PBEsol+U predicts that a 2D slab of CdH2O2 has an electron effective mass m* of 0.43 m_0.

GLLB-SC predicts that Pb3ZrTi2O9 [Pmm2] (+3% biaxial strain in the (010) plane) (remark: doubtful) has an electron effective mass m* of 1.66 m_0.

LDA predicts that 8H-ZnS [P63mc] (-1.5% biaxial strain in the (10-10) plane) has an electron effective mass m* of 0.16 m_0. Measurements on unstrained ZnS (phase not stated) find an electron mass of 0.27 m_e (300 K, zincblende and wurtzite not distinguished).

PBEsol predicts that TaVO5 [P2/m, No. 10] (remark: doubtful) has an electron effective mass m* of 1.51 m_0.

r2SCAN predicts that Ba2SnTiO6 [Amm2, No. 38] (uniaxial strain ε = +1.5% along [001]) has an electron effective mass m* of 0.48 m_0.

rev-vdW-DF2 gives h-BN [P63/mmc] (+0.75% uniaxial strain along [0001]) an electron effective mass m* of 0.53 m_0.

LDA gives W2SSe3 [P-3m1] an electron effective mass m* of 0.49 m_0.

r2SCAN gives Cd2Zn4S3Te3 [Cm, No. 8] ((001)-plane biaxial strain: +1%) an electron effective mass m* of 0.14 m_0.

PBE gives ordered Hf0.5Ti0.5Cl4 [P2, No. 3] (remark: doubtful) an electron effective mass m* of 4.72 m_0.

r2SCAN gives LaSO [Cmce, No. 64] an electron effective mass m* of 0.67 m_0.

SCAN predicts that a 2D slab of ordered GaSe0.75S0.25 (+1% in-plane biaxial strain) has an electron effective mass m* of 0.21 m_0.

r2SCAN predicts that ordered AlAs0.75P0.25 [P-43m, No. 215] has an electron effective mass m* of 0.30 m_0.

TPSS gives MgSn5O6 [Pm, No. 6] (7.5 GPa) an electron effective mass m* of 0.51 m_0.

r2SCAN+D4 predicts that ordered KBr0.75Cl0.25 [Im-3m, No. 229] has an electron effective mass m* of 0.36 m_0.

PBE gives ordered Ba0.5Sr0.5Hf0.5Ti0.5O3 [Cm, No. 8] (uniaxial strain ε = +2% along [001]) an electron effective mass m* of 0.73 m_0.

PBEsol gives zinc silicon nitride [P3m1, No. 156] an electron effective mass m* of 0.23 m_0.

rSCAN predicts that a 2D slab of indium monoselenide (uniaxial ε = +4% along the shortest lattice translation) has an electron effective mass m* of 0.33 m_0.

optB88-vdW gives a 2D slab of ordered InSe0.5S0.5 an electron effective mass m* of 0.21 m_0.

PBEsol gives ordered Sn0.25Ge0.75O2 [C2/m, No. 12] (under uniaxial strain of +1% in the [001] direction, other dimensions fixed) an electron effective mass m* of 0.22 m_0.

PBE gives Hf4SnGeSi2O16 [P-4m2] (+1.5% biaxial strain in the (001) plane) an electron effective mass m* of 0.68 m_0.

PBE predicts that GaNbC2 [P63mc] has an electron effective mass m* of 0.47 m_0.

PBEsol gives ordered In0.5Ga0.5P0.75As0.25 [Pm, No. 6] an electron effective mass m* of 0.06 m_0.

TPSS predicts that Na2PtO2 [Immm, No. 71] ((001)-plane biaxial strain: -1.2%) has an electron effective mass m* of 0.87 m_0.

LDA predicts that LuSiGeTaO8 [I-4m2, No. 119] has an electron effective mass m* of 1.44 m_0.